Computed values

r2SCAN+rVV10 gives orthorhombic KLiI₂ in Cmcm, No. 63 an atomic volume of 36.5 A^3/atom.